r2SCAN+rVV10 run on δ-NbN (100) grown on NaScO2 (10-14), fit 2 (remark: this method failed a lab check: work of separation) finished: work of separation per unit area = 0.666 J/m^2
r2SCAN+rVV10 run on Pt (111) grown on NiAs (10-10) finished: work of separation per unit area = 3.11 J/m^2, minimum distance across the interface d_min = 2.38 Å, contact potential difference (CPD) = 0.752 eV